Relaxed structures from a DFT study of one N atom on free-standing graphene with a divacancy rebuilt as three pentagons and three heptagons

They can include metastable forms, forms that only their symmetry keeps from distorting, and reference structures, such as a clean host or a free molecule. Many lattices were held, and may come from another functional. Learned potentials proposed many of the starting structures, and made any amorphous part.

A sheet (70 C and 1 N atoms), relaxed in r2SCAN+rVV10:
71
Lattice="14.7365 0 0 -7.3683 12.7622 0 0 0 14" pbc="T T F"
C 3.816 0.717 6.509
C 6.227 0.714 6.542
C 2.523 1.249 6.543
C 5.004 1.43 6.528
C -2.468 9.947 6.548
C -2.398 11.351 6.519
C -3.58 12.077 6.523
C -1.174 12.06 6.527
C 1.627 0.082 6.611
C 7.446 1.426 6.602
C 2.402 2.68 6.585
C 4.929 2.832 6.572
C 7.394 2.848 6.618
C 1.137 3.371 6.618
C 3.643 3.459 6.591
C -1.273 3.571 6.642
C 6.151 3.554 6.608
C 8.609 3.564 6.647
C 1.165 4.838 6.614
C 3.64 4.886 6.629
C -1.272 4.972 6.612
C 6.132 4.971 6.647
C 8.584 4.997 6.649
C 11.019 5.004 6.642
C -0.03 5.63 6.604
C 2.394 5.569 6.631
C -2.501 5.713 6.614
C 9.792 5.736 6.644
C -2.51 7.137 6.594
C -0.034 7.053 6.598
C 9.773 7.177 6.635
C -1.259 7.796 6.582
C 1.19 7.751 6.632
C -3.741 7.888 6.604
C -1.246 9.212 6.564
C -3.748 9.328 6.584
C -0.013 9.911 6.589
C -4.988 10.121 6.621
C 0.026 11.335 6.575
C -4.887 11.58 6.595
C 8.678 0.708 6.666
C -0.66 1.294 6.742
C 9.933 1.411 6.727
C -0.148 2.696 6.654
C 9.845 2.84 6.678
C 12.263 2.852 6.684
C 11.042 3.569 6.673
C 4.873 5.633 6.663
C 7.353 5.707 6.661
C 2.398 7.002 6.656
C 4.869 7.055 6.725
C 7.339 7.14 6.699
C 3.618 7.72 6.719
C 8.543 7.92 6.673
C 1.195 9.179 6.655
C 8.517 9.378 6.692
C 1.245 12.049 6.654
C 0.248 0.096 6.782
C 11.204 0.689 6.843
C 12.492 1.446 6.772
C 6.096 7.805 6.768
C 3.601 9.129 6.809
C 2.411 9.883 6.767
C 7.258 10.068 6.844
C 2.436 11.322 6.795
C 6.08 9.23 6.893
C 4.805 9.827 6.976
C 3.639 12.019 6.991
C 6.997 11.516 7.068
C 4.747 11.194 7.231
N 5.823 11.886 7.491

A sheet (70 C and 1 N atoms, net moment 3 μB), relaxed in r2SCAN+rVV10:
71
Lattice="14.7365 0 0 -7.3683 12.7622 0 0 0 14" pbc="T T F"
C 1.487 0 5.596
C 3.748 0.694 5.598
C 6.208 0.703 5.599
C 8.704 0.709 5.599
C 11.255 0.718 5.596
C 2.416 1.197 5.597
C 13.988 1.291 5.594
C 4.959 1.402 5.598
C 7.445 1.411 5.599
C 9.953 1.417 5.598
C 12.478 1.496 5.594
C -0.176 2.694 5.596
C 2.356 2.651 5.598
C 4.902 2.806 5.598
C 7.388 2.83 5.598
C 9.846 2.844 5.597
C 12.252 2.901 5.595
C 1.113 3.369 5.598
C 3.61 3.427 5.598
C 6.133 3.526 5.599
C -1.278 3.595 5.596
C 8.605 3.551 5.598
C 11.034 3.596 5.596
C 1.158 4.843 5.598
C 3.624 4.863 5.599
C 6.12 4.942 5.599
C -1.271 4.998 5.597
C 8.581 4.985 5.598
C 11.014 5.027 5.597
C 2.394 5.573 5.599
C 4.862 5.603 5.6
C -2.501 5.731 5.597
C -0.026 5.651 5.598
C 7.348 5.679 5.599
C 9.783 5.745 5.597
C 2.416 7.015 5.6
C 4.869 7.027 5.601
C -0.018 7.077 5.599
C 7.342 7.109 5.599
C -2.506 7.156 5.598
C 9.762 7.185 5.598
C 3.646 7.733 5.601
C -1.248 7.817 5.598
C 1.214 7.774 5.6
C 6.098 7.761 5.601
C -3.743 7.896 5.597
C 8.525 7.915 5.598
C -1.232 9.231 5.599
C 1.239 9.207 5.6
C 3.667 9.165 5.601
C 6.092 9.165 5.601
C -3.755 9.331 5.597
C 8.48 9.39 5.598
C 0.021 9.927 5.599
C 2.48 9.915 5.6
C 4.886 9.862 5.601
C -2.466 9.952 5.598
C -5.011 10.11 5.597
C 7.194 10.062 5.599
C 0.079 11.347 5.599
C 2.587 11.344 5.6
C 5.112 11.265 5.599
C -2.408 11.356 5.598
C 6.622 11.475 5.597
C -4.949 11.558 5.597
C 3.886 12.043 5.598
C -3.619 12.064 5.598
C -1.159 12.055 5.599
C 1.336 12.05 5.599
C 7.364 12.759 5.593
N 13.261 0.123 8.406
